First-principles data

PET-OMat-S (machine-learned potential) run on CCrNTi (P4/mmm, tetragonal), [100] axis strained uniaxially by -3% (remark: not the ground state) finished: volume = 9.4 Å³ per atom
r²SCAN run on Be7HgTe8 (Pm, monoclinic) finished: volume = 24.2 Å³ per atom